DFT results

Q: What does MACE-MPA-0 (machine-learned potential) give for LiGeP2 (I-42d) (remark: doubtful: the cell is unstable against strain in DFT)?
A: The incompressibility is 48 GPa.

Q: What does DFT (PBEsol) give for ordered AlP0.25As0.75 (P3m1)?
A: The incompressibility is 76 GPa.